Computed values

When cubic Ca₃BiN(110)/orthorhombic ScAlN₂(110) [wurtzite (10-10)] is calculated with r2SCAN+rVV10 with HSE06 band edges, the Ev(Ca₃BiN) - Ev(ScAlN₂) is 3.32 eV and the Ec(Ca₃BiN) - Ec(ScAlN₂) is -0.179 eV.